CaZrO2I2 (P4mm), at 2 GPa | DFT (LDA) | calculated electronic band gap: 0.95 eV
1T-vanadium disulfide, in the PtS2 lattice | PBE+D3(BJ) | calculated electronic band gap: 0.00 eV